Simulation summary

crystal; symmetry; theory; NN Ca–F separation [Å]; NN Hg–F separation [Å]
cubic calcium mercury fluoride CaHg3F8; Pm-3m; r2SCAN; 2.36; 2.40